DFT results

## elemental silicon in Fd-3m, Ag_Si at the extrinsic Frank partial, Burgers vector 1/3⟨111⟩, line along ⟨110⟩, fault plane (111), core structure: 5/7 ring, with every atom fourfold, one defect per 15.4 Å of line
DFT (r2SCAN) results
remark: this method missed its lab check
binding energy to the dislocation (positive if they attract, Fermi level at mid-gap, charge -1 at the core and 0 in the bulk): 2.25 eV
binding energy to the dislocation (positive if they attract, charge -1): 2.41 eV

## InP in F-43m, interstitial Cu at the P core of the 90° Shockley partial, Burgers vector 1/6⟨112⟩, line along ⟨110⟩, glide plane (111), core structure: glide set, with the double-period reconstruction, one defect per 16.7 Å of line
dielectric-dependent r²SCAN hybrid on r²SCAN geometries results
remark: the same calculation in r2SCAN missed its lab check in Si; includes the potential of a charged line, which depends on the cell
binding energy to the dislocation (positive if they attract, Fermi level at mid-gap, charge -1 at the core and +1 in the bulk): 0.48 eV

## carborundum in F-43m, O dopant on the C sublattice at the Si-core Lomer dislocation (pure edge), Burgers vector 1/2⟨110⟩, line along ⟨110⟩, glide plane (001), core structure: 5/7 ring, one defect per 12.3 Å of line
DFT (r2SCAN) results
remark: this method missed its lab check in Si; the crystal between the cell's cores is strongly sheared
binding energy to the dislocation (positive if they attract, Fermi level 0.34 eV above the valence band): 1.48 eV
binding energy to the dislocation (positive if they attract, Fermi level 1.66 eV above the valence band): 1.99 eV

## boron monoarsenide in F-43m, Fe_B at the B core of the 30° Shockley partial dislocation, Burgers vector 1/6⟨112⟩, line along ⟨110⟩, glide plane (111), core structure: glide set, with its core atoms paired along the line, one defect per 13.5 Å of line
DFT (r2SCAN) results
remark: this method missed its lab check in Si; an electronic state is unsure
binding energy to the dislocation (positive if they attract, charge +1): 1.17 eV
binding energy to the dislocation (positive if they attract, charge 0): 1.35 eV
binding energy to the dislocation (positive if they attract, charge -1): 0.95 eV